compound; system; functional; remark; ΔE_B(O 1s, initial state) with respect to the pristine-film O average [eV]; initial-state chemical shift of the O 1s XPS binding energy from the same atom's defect-free value [eV]
amorphous InGaZnO4 quenched at 3 K/ps; "O atom (bonded to 2 In and 1 Ga; to 3 In and 1 Ga without the defect; 2.94 Å from the defect) at an O vacancy holding one H (charge +1; as H on metal; the missing O was bonded to 1 In, 1 Ga and 2 Zn; nearest metals Zn at 1.8 Å, In at 2.2 Å, Zn at 2.3 Å, Zn at 3.0 Å and Ga at 3.1 Å)"; DFT (r2SCAN); "not checked against measurements; a learned potential made the glass; without the cell's charged background, about 0.2 eV higher per unit of positive charge; with the core hole its sign may differ"; -0.08; -0.29